{"formula": "MgZr₄N₅", "sg": "R3̄m", "xc": "DFT-r2SCAN", "density ρ [g cm⁻³]": 6.45, "decomposition energy ΔEd (compound minus competing phases) [meV/atom]": 42, "cohesive energy (E_coh) [eV/atom]": 6.64, "density of states at the Fermi level [per eV per atom]": 0.25}
{"formula": "Ni₄Si", "sg": "I4/m", "xc": "DFT-r2SCAN", "density ρ [g cm⁻³]": 8.39, "decomposition energy ΔEd (compound minus competing phases) [meV/atom]": 58, "cohesive energy (E_coh) [eV/atom]": 4.93, "density of states at the Fermi level [per eV per atom]": 0.88}
{"formula": "Sc₅SbSe₄", "sg": "Immm", "xc": "DFT-r2SCAN", "density ρ [g cm⁻³]": 5.14, "decomposition energy ΔEd (compound minus competing phases) [meV/atom]": 44, "cohesive energy (E_coh) [eV/atom]": 4.93, "density of states at the Fermi level [per eV per atom]": 0.57}
{"formula": "K₃Sr₂SbO₆", "sg": "C2/m", "xc": "DFT-r2SCAN", "density ρ [g cm⁻³]": 4.25, "decomposition energy ΔEd (compound minus competing phases) [meV/atom]": -21, "cohesive energy (E_coh) [eV/atom]": 4.32}
{"formula": "orthorhombic Bi₂SiO₅", "sg": "Cmc2₁", "case": "ISPIN = 1", "xc": "DFT-r2SCAN", "density ρ [g cm⁻³]": 7.82, "cohesive energy (E_coh) [eV/atom]": 4.91}
{"formula": "Th₂SBr₂", "sg": "R3̄m", "xc": "rev-vdW-DF2", "density ρ [g cm⁻³]": 7.69, "decomposition energy ΔEd (compound minus competing phases) [meV/atom]": 2, "density of states at the Fermi level [per eV per atom]": 0.42}
{"formula": "Au₂ZnAl", "sg": "P4mm", "xc": "DFT-r2SCAN", "density ρ [g cm⁻³]": 12.31, "decomposition energy ΔEd (compound minus competing phases) [meV/atom]": 11, "cohesive energy (E_coh) [eV/atom]": 3.29, "density of states at the Fermi level [per eV per atom]": 0.24}
{"formula": "Zr₆Cu₁₆Al₇", "sg": "Fm3̄m", "xc": "DFT-r2SCAN", "density ρ [g cm⁻³]": 6.97, "decomposition energy ΔEd (compound minus competing phases) [meV/atom]": -35, "cohesive energy (E_coh) [eV/atom]": 4.58, "density of states at the Fermi level [per eV per atom]": 0.39}
{"formula": "Hf₃Zr₂Si₄", "sg": "P2₁/c", "xc": "DFT-r2SCAN", "density ρ [g cm⁻³]": 8.52, "decomposition energy ΔEd (compound minus competing phases) [meV/atom]": -13, "cohesive energy (E_coh) [eV/atom]": 6.38, "density of states at the Fermi level [per eV per atom]": 0.49}
{"formula": "Zr4In2N", "sg": "I41/amd", "xc": "DFT-r2SCAN", "density ρ [g cm⁻³]": 7.38, "decomposition energy ΔEd (compound minus competing phases) [meV/atom]": 52, "cohesive energy (E_coh) [eV/atom]": 5.45, "density of states at the Fermi level [per eV per atom]": 0.42}
{"formula": "Na₄MgSi₂Se₆", "sg": "C2", "xc": "DFT-r2SCAN", "density ρ [g cm⁻³]": 3.50, "decomposition energy ΔEd (compound minus competing phases) [meV/atom]": -15, "cohesive energy (E_coh) [eV/atom]": 3.48, "experiment": "density = 3.506 g/cm³ (monoclinic, from X-ray cell)"}
{"formula": "CsGdCdTe₃", "sg": "Cmcm", "xc": "r²SCAN+rVV10", "density ρ [g cm⁻³]": 5.83, "decomposition energy ΔEd (compound minus competing phases) [meV/atom]": -24, "cohesive energy (E_coh) [eV/atom]": 3.61, "experiment": "density = 5.829 g/cm³ (orthorhombic, X-ray density)"}
{"formula": "SrGeSe₂", "sg": "Pmc2₁", "xc": "r²SCAN+rVV10", "density ρ [g cm⁻³]": 5.11, "decomposition energy ΔEd (compound minus competing phases) [meV/atom]": 43, "cohesive energy (E_coh) [eV/atom]": 4.14}
{"formula": "pyroxene-type BiGaO₃", "xc": "DFT-r2SCAN", "density ρ [g cm⁻³]": 7.77, "decomposition energy ΔEd (compound minus competing phases) [meV/atom]": 16, "cohesive energy (E_coh) [eV/atom]": 4.38}
{"formula": "La₂C", "sg": "R3̄m", "case": "ISPIN = 1", "xc": "rev-vdW-DF2", "density ρ [g cm⁻³]": 5.94, "density of states at the Fermi level [per eV per atom]": 0.662}
{"formula": "ThRhGa", "sg": "P6̄2m", "xc": "DFT-r2SCAN", "density ρ [g cm⁻³]": 11.01, "decomposition energy ΔEd (compound minus competing phases) [meV/atom]": -56, "cohesive energy (E_coh) [eV/atom]": 5.68, "density of states at the Fermi level [per eV per atom]": 0.59}
{"formula": "Zr₃NiC", "sg": "Cmcm", "xc": "DFT-r2SCAN", "density ρ [g cm⁻³]": 6.83, "decomposition energy ΔEd (compound minus competing phases) [meV/atom]": 24, "cohesive energy (E_coh) [eV/atom]": 6.47, "density of states at the Fermi level [per eV per atom]": 0.61}
{"formula": "Na₂BaF₄", "sg": "Pnma", "case": "ISPIN = 1", "xc": "DFT-r2SCAN", "density ρ [g cm⁻³]": 4.08, "cohesive energy (E_coh) [eV/atom]": 4.50}
{"formula": "La₂MnTiO₆", "sg": "P2₁/c", "xc": "r²SCAN+U", "density ρ [g cm⁻³]": 6.19, "decomposition energy ΔEd (compound minus competing phases) [meV/atom]": -24}
{"formula": "La₃SnO₂", "sg": "I4/mmm", "xc": "DFT-r2SCAN", "density ρ [g cm⁻³]": 6.61, "decomposition energy ΔEd (compound minus competing phases) [meV/atom]": 16, "cohesive energy (E_coh) [eV/atom]": 5.86, "density of states at the Fermi level [per eV per atom]": 0.35}
{"formula": "La₂SbN", "sg": "P4/nmm", "xc": "r²SCAN+rVV10", "density ρ [g cm⁻³]": 6.40, "decomposition energy ΔEd (compound minus competing phases) [meV/atom]": -39, "cohesive energy (E_coh) [eV/atom]": 5.62}
{"formula": "Y₃InO₆", "sg": "R3̄", "xc": "r²SCAN+rVV10", "density ρ [g cm⁻³]": 5.52, "decomposition energy ΔEd (compound minus competing phases) [meV/atom]": 9, "cohesive energy (E_coh) [eV/atom]": 6.69}
{"formula": "BaCu6P2", "sg": "P4/mmm", "xc": "DFT-r2SCAN", "density ρ [g cm⁻³]": 6.69, "decomposition energy ΔEd (compound minus competing phases) [meV/atom]": 2, "cohesive energy (E_coh) [eV/atom]": 3.95, "density of states at the Fermi level [per eV per atom]": 0.29}
{"formula": "CaAgSn", "sg": "P-6m2", "xc": "DFT-r2SCAN", "density ρ [g cm⁻³]": 6.01, "decomposition energy ΔEd (compound minus competing phases) [meV/atom]": -39, "cohesive energy (E_coh) [eV/atom]": 3.30, "density of states at the Fermi level [per eV per atom]": 0.23}
{"formula": "LaCu₂In₂", "sg": "P4/nmm", "xc": "r²SCAN+rVV10", "density ρ [g cm⁻³]": 7.75, "decomposition energy ΔEd (compound minus competing phases) [meV/atom]": 38, "cohesive energy (E_coh) [eV/atom]": 3.93, "density of states at the Fermi level [per eV per atom]": 0.56}
{"formula": "RbSrNb₂O₆", "sg": "P4/mmm", "xc": "DFT-r2SCAN", "density ρ [g cm⁻³]": 5.75, "decomposition energy ΔEd (compound minus competing phases) [meV/atom]": -21, "cohesive energy (E_coh) [eV/atom]": 6.19, "density of states at the Fermi level [per eV per atom]": 0.20}
{"formula": "HfTiIr₆", "sg": "P4/mmm", "xc": "DFT-r2SCAN", "density ρ [g cm⁻³]": 19.39, "decomposition energy ΔEd (compound minus competing phases) [meV/atom]": 5, "cohesive energy (E_coh) [eV/atom]": 7.53, "density of states at the Fermi level [per eV per atom]": 0.67}
{"formula": "Rb₂Te₂", "sg": "P6̄2m", "xc": "DFT-r2SCAN", "density ρ [g cm⁻³]": 3.66, "decomposition energy ΔEd (compound minus competing phases) [meV/atom]": -18, "cohesive energy (E_coh) [eV/atom]": 2.53}
{"formula": "LiB₆C", "sg": "Amm2", "xc": "DFT-r2SCAN", "density ρ [g cm⁻³]": 2.34, "decomposition energy ΔEd (compound minus competing phases) [meV/atom]": -35, "cohesive energy (E_coh) [eV/atom]": 6.07}
{"formula": "ScTa₄C₄", "sg": "I4/m", "xc": "DFT-r2SCAN", "density ρ [g cm⁻³]": 12.03, "decomposition energy ΔEd (compound minus competing phases) [meV/atom]": 1, "cohesive energy (E_coh) [eV/atom]": 8.12, "density of states at the Fermi level [per eV per atom]": 0.18}
{"formula": "Y₅Se₅S₂", "sg": "C2/m", "xc": "r²SCAN+rVV10", "density ρ [g cm⁻³]": 5.05, "decomposition energy ΔEd (compound minus competing phases) [meV/atom]": 0, "cohesive energy (E_coh) [eV/atom]": 5.70, "density of states at the Fermi level [per eV per atom]": 0.13}
{"formula": "Mn₃Co₂₀B₆", "sg": "Fm3̄m", "xc": "DFT-r2SCAN", "density ρ [g cm⁻³]": 8.23, "decomposition energy ΔEd (compound minus competing phases) [meV/atom]": 44, "cohesive energy (E_coh) [eV/atom]": 5.01, "density of states at the Fermi level [per eV per atom]": 0.75}